| Crystal | Symmetry | lab value | Theory | Result |
|---|---|---|---|---|
| A15 Mo3Ga | Pm-3n | a = 4.943 Å (β-W type) | rVV10 | lattice constant a 5.003 Å |
| CuAu-I-type MnPt | - | ordered moment 4.3 μB (for Mn, neutron diffraction) | B3LYP | spin moment of Mn 4.27 μB |